Simulation summary

[r2SCAN] WVZrSnS8 [P-1]: calculated density = 4.478 g/cm3, mean nearest-neighbour (NN) spacing = 2.419 Å, cell length a = 6.728 Å, b = 7.023 Å, unit-cell parameter c = 7.328 Å, average distance from the V site to its 6 nearest neighbors = 2.387 Å
[HSE06] Y3Sc2AlN6 [Cmmm]: calculated density = 5.084 g/cm3, mean nearest-neighbour (NN) spacing = 2.250 Å, cell length a = 4.682 Å, b = 14.01 Å, unit-cell parameter c = 4.658 Å, average distance from the Al site to its 6 nearest neighbors = 2.271 Å
[r2SCAN] ReB3 [R-3m]: calculated density = 10.02 g/cm3, mean nearest-neighbour (NN) spacing = 1.831 Å, cell length a = 5.167 Å, unit-cell parameter c = 9.403 Å, average distance from the Re site to its 12 nearest neighbors = 2.329 Å
[r2SCAN] Cd7Se4Te3 [R3m]: calculated density = 7.011 g/cm3, mean nearest-neighbour (NN) spacing = 2.904 Å, cell length a = 4.130 Å, unit-cell parameter c = 71.45 Å, average distance from the Cd site to its 6 nearest neighbors = 2.931 Å
[r2SCAN+D3(BJ)] Si2Sb2TeSe5 [P1]: calculated density = 4.976 g/cm3, mean nearest-neighbour (NN) spacing = 2.430 Å, cell length a = 6.760 Å, b = 6.788 Å, unit-cell parameter c = 7.905 Å, average nearest-neighbor distance for tellurium atoms = 2.517 Å
[r2SCAN] Nb8Hf [I4/mmm]: calculated density = 9.211 g/cm3, mean nearest-neighbour (NN) spacing = 2.810 Å, cell length a = 9.998 Å, unit-cell parameter c = 3.325 Å, average distance from the Hf site to its 8 nearest neighbors = 2.964 Å
[r2SCAN] CsRbAg2Se2 [P4mm]: calculated density = 5.502 g/cm3, mean nearest-neighbour (NN) spacing = 3.040 Å, cell length a = 4.680 Å, unit-cell parameter c = 8.158 Å, average distance from the Ag site to its 4 nearest neighbors = 2.810 Å
[PBEsol] ZrPdSi [F-43m]: calculated density = 6.820 g/cm3, mean nearest-neighbour (NN) spacing = 2.613 Å, cell length a = 6.035 Å, average distance from the Si site to its 4 nearest neighbors = 2.613 Å
[r2SCAN] MgGa2SeSTe2 [P1]: calculated density = 4.456 g/cm3, mean nearest-neighbour (NN) spacing = 2.439 Å, cell length a = 5.871 Å, b = 6.105 Å, unit-cell parameter c = 6.884 Å, mean nearest-neighbour (NN) distance of sulfur for a coordination number of 3 = 2.372 Å
[r2SCAN] AlAu [P-3m1], 2/2 SL: calculated density = 11.01 g/cm3, mean nearest-neighbour (NN) spacing = 2.626 Å, cell length a = 3.029 Å, unit-cell parameter c = 8.503 Å, mean nearest-neighbour (NN) distance of aluminum for a coordination number of 12 = 2.866 Å, mean nearest-neighbour (NN) distance of gold for a coordination number of 12 = 2.918 Å [observed: AlAu (monoclinic B31, P21/m): density 10.7 g/cm³]
[rVV10] Hf2ZrSe4Te2 [P3m1]: calculated density = 6.792 g/cm3, mean nearest-neighbour (NN) spacing = 2.758 Å, cell length a = 3.864 Å, unit-cell parameter c = 19.28 Å, average distance from the Zr site to its 6 nearest neighbors = 2.822 Å
[r2SCAN] CdAlInO4 [Imma]: calculated density = 6.247 g/cm3, mean nearest-neighbour (NN) spacing = 2.003 Å, cell length a = 6.002 Å, b = 6.358 Å, unit-cell parameter c = 8.866 Å, mean nearest-neighbour (NN) distance of aluminum for a coordination number of 6 = 1.958 Å
[PBEsol] FrRbS4 [C2/m]: calculated density = 4.116 g/cm3, mean nearest-neighbour (NN) spacing = 2.504 Å, cell length a = 7.747 Å, b = 4.703 Å, unit-cell parameter c = 9.708 Å, β angle of the conventional unit cell = 94.88 °
[r2SCAN+rVV10] indium sulfide [R-3m]: calculated density = 4.828 g/cm3, mean nearest-neighbour (NN) spacing = 2.574 Å, cell length a = 3.800 Å, unit-cell parameter c = 26.88 Å, average distance from the In site to its 6 nearest neighbors = 2.668 Å [observed: In2S3 (I41/amd): density 4.63 g/cm³]
[rVV10] Sn4Te2S3Se3 [P3m1]: calculated density = 5.373 g/cm3, mean nearest-neighbour (NN) spacing = 2.754 Å, cell length a = 7.885 Å, unit-cell parameter c = 6.102 Å, mean nearest-neighbour (NN) distance of sulfur for a coordination number of 3 = 2.692 Å, mean nearest-neighbour (NN) distance of tellurium for a coordination number of 3 = 2.942 Å
[r2SCAN] TaWRe2P4 [Fmm2]: calculated density = 12.33 g/cm3, mean nearest-neighbour (NN) spacing = 2.448 Å, cell length a = 6.352 Å, b = 6.487 Å, unit-cell parameter c = 11.25 Å, average distance from the Re site to its 6 nearest neighbors = 2.451 Å
[r2SCAN] Sb3GaP4 [P3m1]: calculated density = 3.733 g/cm3, mean nearest-neighbour (NN) spacing = 2.509 Å, cell length a = 3.769 Å, unit-cell parameter c = 20.20 Å, average distance from the Sb site to its 4 nearest neighbors = 2.885 Å
[r2SCAN] MgBe2HgTe4 [P-42m]: calculated density = 5.550 g/cm3, mean nearest-neighbour (NN) spacing = 2.572 Å, cell length a = 5.983 Å, unit-cell parameter c = 6.297 Å, mean nearest-neighbour (NN) distance of beryllium for a coordination number of 4 = 2.499 Å, mean nearest-neighbour (NN) distance of magnesium for a coordination number of 4 = 2.762 Å
[r2SCAN] Ca2AuAg [Fm-3m]: calculated density = 6.647 g/cm3, mean nearest-neighbour (NN) spacing = 3.149 Å, cell length a = 7.273 Å, average distance from the Ca site to its 8 nearest neighbors = 3.149 Å
[HSE06+D3] Br3F [Cmc2_1]: calculated density = 3.422 g/cm3, mean nearest-neighbour (NN) spacing = 2.083 Å, cell length a = 7.476 Å, b = 8.599 Å, unit-cell parameter c = 7.809 Å, average first-shell bond length around the Br site = 2.164 Å
[r2SCAN] tungsten [Im-3m], +0.75% axial strain in the [110] direction: calculated density = 19.14 g/cm3, mean nearest-neighbour (NN) spacing = 2.738 Å, minimum distance from W to its nearest neighbors = 2.738 Å, maximum distance from W to its first-shell neighbors = 2.756 Å, ⟨ε_⊥⟩ = -0.228 % [observed: unstrained W (bcc, Im-3m): density 19.2 g/cm³ (293 K)]
[PBEsol] CaZnGa [P63/mmc], at 0.5 GPa: calculated density = 4.787 g/cm3, mean nearest-neighbour (NN) spacing = 2.745 Å, average distance from the Ga site to its 10 nearest neighbors = 2.997 Å
[r2SCAN] V3Cr [Fm-3m]: calculated density = 6.703 g/cm3, mean nearest-neighbour (NN) spacing = 2.545 Å, cell length a = 5.877 Å, average distance from the Cr site to its 8 nearest neighbors = 2.545 Å
[PBEsol] TiVRu2Si4 [P4/mmm]: calculated density = 6.675 g/cm3, mean nearest-neighbour (NN) spacing = 2.532 Å, cell length a = 4.203 Å, unit-cell parameter c = 5.819 Å, average distance from the Ru site to its 12 nearest neighbors = 2.685 Å
[r2SCAN+D3(BJ)] TeAt [P-1]: calculated density = 5.821 g/cm3, mean nearest-neighbour (NN) spacing = 2.939 Å, cell length a = 4.458 Å, b = 6.636 Å, unit-cell parameter c = 7.411 Å, average first-shell bond length around the Te site = 2.776 Å
[r2SCAN] MgLa2Al [Fm-3m]: calculated density = 4.681 g/cm3, mean nearest-neighbour (NN) spacing = 3.360 Å, cell length a = 7.758 Å, average distance from the La site to its 8 nearest neighbors = 3.360 Å
[r2SCAN] SrBaO2 [I4_1/amd]: calculated density = 5.531 g/cm3, mean nearest-neighbour (NN) spacing = 2.590 Å, cell length a = 5.362 Å, unit-cell parameter c = 10.73 Å, average distance from the Ba site to its 6 nearest neighbors = 2.725 Å
[r2SCAN] KPt2Se3 [R-3m]: calculated density = 7.164 g/cm3, mean nearest-neighbour (NN) spacing = 2.613 Å, cell length a = 7.421 Å, unit-cell parameter c = 19.43 Å, average distance from the K site to its 19 nearest neighbors = 3.918 Å
[r2SCAN] Nb3Mo3AlSn [R3]: calculated density = 8.757 g/cm3, mean nearest-neighbour (NN) spacing = 2.591 Å, cell length a = 7.260 Å, unit-cell parameter c = 8.877 Å, average first-shell bond length around the Mo site = 2.503 Å
[r2SCAN] InGaAsBi [P-4m2]: calculated density = 6.450 g/cm3, mean nearest-neighbour (NN) spacing = 2.638 Å, cell length a = 4.382 Å, unit-cell parameter c = 12.56 Å, average distance from the Bi site to its 4 nearest neighbors = 2.786 Å
[r2SCAN] Tl5P3S3 [Pmm2]: calculated density = 6.380 g/cm3, mean nearest-neighbour (NN) spacing = 2.557 Å, cell length a = 4.202 Å, b = 12.59 Å, unit-cell parameter c = 5.961 Å, mean nearest-neighbour (NN) distance of thallium for a coordination number of 4 = 2.593 Å
[HSE06] Hg2MgZn3S6 [Cm]: calculated density = 5.043 g/cm3, mean nearest-neighbour (NN) spacing = 2.400 Å, cell length a = 19.71 Å, b = 3.973 Å, unit-cell parameter c = 6.892 Å, β angle of the conventional unit cell = 96.72 °